First-principles data

Compound  Case  Method  Remark  Result
amorphous HfO2 surface bearing 6.7 OH groups per nm²  reaction Hf(NMe2)4 → HfC8H24N4(H)* (in which the surface's O-H bond parts, with what it took from the surface in brackets; Hf(NMe2)4 = tetrakis(dimethylamido)hafnium) at a full inhibitor layer of chlorotrimethylsilane (bound by SiMe3Cl + H* → SiC3H9* + HCl; 2.5 per nm²), less one molecule per cell,, supercell area 1.19 nm², p_gas = 10 Pa  transition-state theory on ωB97M-V//r²SCAN+rVV10  not checked against measurements; a product has no bond to the surface, and might desorb; one patch of a glass that a learned potential made; the product can fall back, so it assumes a further step that takes 1 s; with estimated vibrations  log10 of the net rate per site in s⁻¹, ignoring competing reactions (150 °C) -9.0; log10 of the net rate per site in s⁻¹, ignoring competing reactions (250 °C) -11.3; log10 of the net rate per site in s⁻¹, ignoring competing reactions (350 °C) -12.8
amorphous SiO2 surface bearing 4.1 OH groups per nm²  reaction O-H* + Hf(OtBu)4 → O-Hf(OtBu)3* + tBuOH (Hf(OtBu)4 = tetrakis(tert-butoxo)hafnium) at a full inhibitor layer of bis(dimethylamino)dimethylsilane (bound by SiMe2(NMe2)2 + H* → SiC4H12N* + C2H7N; 2.1 per nm²), supercell area 1.45 nm², p_gas = 10 Pa  transition-state theory on ωB97M-V//r²SCAN+rVV10  not checked against measurements; crowded by its periodic images; one patch of a glass that a learned potential made; the slab has a lower form; with estimated vibrations  log10 of the net rate per site in s⁻¹, ignoring competing reactions (150 °C) -9.6; log10 of the net rate per site in s⁻¹, ignoring competing reactions (250 °C) -9.0; log10 of the net rate per site in s⁻¹, ignoring competing reactions (350 °C) -8.5
non-crystalline Si3N4 with 4.3 surface NH2 and 4.3 surface NH per square nanometer  reaction N-H* + Hf(NMe2)4 → N-Hf(NMe2)3* + HNMe2 (Hf(NMe2)4 = tetrakis(dimethylamido)hafnium) at a full inhibitor layer of butanal (bound by butanal → C4H8O*; 0.9 per nm²), supercell area 1.16 nm², p_gas = 10 Pa  transition-state theory on optB88-vdW//r²SCAN+rVV10  not checked against measurements; its edge-sharing tetrahedra may be unusually reactive; one patch of a glass that a learned potential made; the slab has a lower form; with estimated vibrations  log10 of the net rate per site in s⁻¹, ignoring competing reactions (150 °C) 3.8; log10 of the net rate per site in s⁻¹, ignoring competing reactions (250 °C) 1.9; log10 of the net rate per site in s⁻¹, ignoring competing reactions (350 °C) 0.4
clean W(110)  reaction [C2H3O2]* + WCl5 → Cl* + [C2H3O2]WCl4* at a full inhibitor layer of acetic acid (bound by AcOH → C2H3O2* + ½ H2; 7.4 per nm²), less one molecule per cell,, supercell area 1.48 nm², p_gas = 10 Pa  transition-state theory on rev-vdW-DF2//r²SCAN+rVV10  not checked against measurements; a structure isn't fully relaxed; an upper limit; each molecule is taken to wait as the bound ion; from a constrained structure, not a true saddle; the adsorbed precursor is ionized, so this holds only at about one per cell; the final products' energy is unknown; the true top may be higher; with estimated vibrations  log10 of the net rate per site in s⁻¹, ignoring competing reactions (250 °C) -12.3; log10 of the net rate per site in s⁻¹, ignoring competing reactions (400 °C) -9.7; log10 of the net rate per site in s⁻¹, ignoring competing reactions (550 °C) -8.0
TiN (100), bare  reaction Mo(cht)(CO)3 → C10H7MoO3* + H* (by C-H scission, on the surface's metal atoms; Mo(cht)(CO)3 = tricarbonyl(cycloheptatriene)molybdenum) at a full inhibitor layer of acetic acid (bound by AcOH → C2H3O2* + ½ H2; 5.6 per nm²), supercell area 1.78 nm², p_gas = 10 Pa  transition-state theory on rev-vdW-DF2//r²SCAN+rVV10  not checked against measurements; from a constrained structure, not a true saddle; the final products' energy is unknown; with estimated vibrations  log10 of the net rate per site in s⁻¹, ignoring competing reactions (150 °C) -45.8; log10 of the net rate per site in s⁻¹, ignoring competing reactions (250 °C) -37.7; log10 of the net rate per site in s⁻¹, ignoring competing reactions (350 °C) -32.1
amorphous Al2O3 surface bearing 7.2 OH groups per nm²  reaction O-H* + Si(nBu)(OH)3 → O-Si(nBu)(OH)2* + H2O (Si(nBu)(OH)3 = butyltrihydroxysilane), supercell area 1.11 nm², p_gas = 10 Pa  transition-state theory on rev-vdW-DF2//r²SCAN+rVV10  this method missed its lab check on sticking probabilities; a lower path may exist; one patch of a glass that a learned potential made; the saddle covers only part of the step; the slab has a lower form; with estimated vibrations  log10 of the net rate per site in s⁻¹, ignoring competing reactions (150 °C) -1.1; log10 of the net rate per site in s⁻¹, ignoring competing reactions (250 °C) 1.2; log10 of the net rate per site in s⁻¹, ignoring competing reactions (350 °C) 0.6; log10 of the net rate per site in s⁻¹, ignoring competing reactions (450 °C) -0.1
clean Ru(0001)  reaction Ru(cymene)(chd) → C16H21Ru* + H* (by C-H scission; Ru(cymene)(chd) = (1,3-cyclohexadiene)(p-cymene)ruthenium) at a full inhibitor layer of butanethiol (bound by BuSH → C4H9S* + ½ H2; 5.7 per nm²), less one molecule per cell,, supercell area 1.57 nm², p_gas = 10 Pa  transition-state theory on optB88-vdW//r²SCAN+rVV10  not checked against measurements; an unconfirmed saddle; assumes that the H is carried off; with estimated vibrations  log10 of the net rate per site in s⁻¹, ignoring competing reactions (150 °C) -4.9; log10 of the net rate per site in s⁻¹, ignoring competing reactions (250 °C) -4.6; log10 of the net rate per site in s⁻¹, ignoring competing reactions (350 °C) -4.2
bare Cu(111)  reaction Hf(NMe2)4 → Hf(NMe2)3* + NMe2* (Hf(NMe2)4 = tetrakis(dimethylamido)hafnium) at a full inhibitor layer of diethyl sulfide (bound by Et2S → C4H9S* + ½ H2; 2.7 per nm²), 1.48 nm² cell, gas at 10 Pa  transition-state theory on optB88-vdW//r²SCAN+rVV10  not checked against measurements; a product has no bond to the surface, and might desorb; from a constrained structure, not a true saddle; the inhibitors move aside, over an unknown barrier; the product can fall back, so it assumes a further step that takes 1 s; with estimated vibrations  log10 of the net rate per site in s⁻¹, ignoring competing reactions (150 °C) -20.8; log10 of the net rate per site in s⁻¹, ignoring competing reactions (250 °C) -20.4; log10 of the net rate per site in s⁻¹, ignoring competing reactions (350 °C) -20.1